Task: estimate the rev-vdW-DF2 result for P substituting for S (3-fold site) in SSb2Te2 in Cm (1 out of 6).
Answer: substitutional energy 1.19 eV

Q: What does HSE06 give for Sb substituting for S in chalcopyrite copper gallium sulfide (1 out of 16) (remark: doubtful: it includes the strain energy of another functional's geometry)?
A: The substitutional energy is 2.54 eV.

Task: estimate the PET-MAD-S 1.6 (machine-learned potential) result for Ag substituting for Au (5-fold site) in Au3Ge4La2Pd in P4mm (1 out of 12).
Answer: substitutional energy 0.67 eV

Q: What does r²SCAN give for Cl substituting for Se (next to 4 Zn) in CdSe2TeZn2 in Cm (1 out of 12) (remark: doubtful)?
A: The substitutional energy is 1.29 eV.